Calculated properties

rev-vdW-DF2//r2SCAN+rVV10 run on amorphous SiO2 with 4.1 OH/nm², reaction [C8H10O2Si]H* + RuO4 → [C8H10O2Si]ORuO2(OH)* at a full inhibitor layer of trimethoxy(phenyl)silane (bound by SiPh(OMe)3 + H* → SiC8H11O2* + CH4O; 2.1 per nm²), 1.45 nm² cell (remark: not checked against measurements; one patch of a glass that a learned potential made; the slab has a lower form) finished: transition-state energy (relative to the separated reactants) = 0.37 eV, activation barrier (from the adsorbed state) = 0.78 eV, reaction energy (from the separated reactants to the adsorbed products) = -1.23 eV